DFT results

r²SCAN+U run on vanadium(IV) carbonate in P2_1/c finished: mean on site force constant (V) = 398 N/m, mean on site force constant (C) = 846 N/m, mean on site force constant (O) = 409 N/m
r2SCAN run on PdF4 in Fdd2 (remark: signs depend on the cell's orientation) finished: piezoelectric strain coefficient (d15) = -6.1 pC/N, piezoelectric strain coefficient (d24) = -5.1 pC/N, piezoelectric strain coefficient (d31) = -2.0 pC/N, piezoelectric strain coefficient (d32) = 0.7 pC/N, piezoelectric strain coefficient (d33) = -7.5 pC/N
r2SCAN run on Ca3AlP3 in Pnma finished: mean on site force constant (Ca) = 83 N/m, mean on site force constant (Al) = 146 N/m, mean on site force constant (P) = 117 N/m
r2SCAN run on Ag2ZnSiS4 in Pc (remark: signs depend on the cell's orientation) finished: piezoelectric stress coefficient (e11) = -0.33 C/m², piezoelectric stress coefficient (e12) = 0.20 C/m², piezoelectric stress coefficient (e13) = 0.20 C/m², piezoelectric stress coefficient (e15) = 0.00 C/m², piezoelectric stress coefficient (e24) = -0.01 C/m², piezoelectric stress coefficient (e26) = 0.17 C/m²
r2SCAN run on magnesium monoxide in P6_3mc finished: isochoric specific heat at 298 K = 0.891 J/(g K)
r2SCAN run on CoSb2-type rhodium diphosphide finished: band edge's slope at 300 K (conduction edge at a fixed lattice) = -0.18 meV/K, band edge's zero point shift (conduction edge at a fixed lattice) = -40 meV, band edge's shift at 300 K (conduction edge at a fixed lattice) = -72 meV
HSE06 with spin–orbit coupling run on Sr3GeS4 in Pmn2_1, electron carriers finished: Seebeck coefficient at 600 K (doping 1e+18 per cm³) = -569 μV/K, Seebeck coefficient at 600 K (doping 1e+19 per cm³) = -371 μV/K, Seebeck coefficient at 600 K (doping 1e+20 per cm³) = -180 μV/K, Seebeck coefficient at 600 K (doping 1e+21 per cm³) = -75 μV/K
r²SCAN+rVV10 and r²SCAN run on Sn2SeS in Pmn2_1 finished: elastic constant (C44) = 23.1 GPa, elastic constant (C55) = 36.3 GPa, elastic constant (C66) = 22.8 GPa
r²SCAN+U and HSE06 run on MgNi2O3 in Immm finished: strongest infrared line = 403 cm-1, strongest infrared line's intensity = 1116 km/mol, total infrared intensity = 3395 km/mol, highest polar longitudinal frequency = 640 cm-1
r2SCAN run on pyrochlore lutetium stannate finished: rms displacement along one axis at 0 K (Lu) = 0.033 Å, rms displacement along one axis at 0 K (Sn) = 0.028 Å, rms displacement along one axis at 0 K (O) = 0.055 Å
r²SCAN with spin–orbit coupling run on γ-selenious anhydride, p-type carriers finished: Seebeck coefficient at 900 K (doping 1e+18 per cm³) = 846 μV/K, Seebeck coefficient at 900 K (doping 1e+19 per cm³) = 648 μV/K, Seebeck coefficient at 900 K (doping 1e+20 per cm³) = 450 μV/K, Seebeck coefficient at 900 K (doping 1e+21 per cm³) = 257 μV/K
r²SCAN with spin–orbit coupling run on NiSi3P4 in I-42m, electron carriers (remark: The undoped crystal's own electrons and holes change the coefficient by 10 μV/K or more up to 10¹⁹ per cm³ at 600 K and up to 10²⁰ at 900 K, and the second set's often at heavier doping and lower temperature too. Those values hang on the gap, and on giving electrons and holes the same relaxation time. r2SCAN usually makes a gap too narrow. HSE06 gives these bands a gap of 0.90 eV) finished: highest power factor over relaxation time (with a coefficient of at least 100 microvolt per K, 300 K) = 14 ×10¹⁰ W/(m K² s)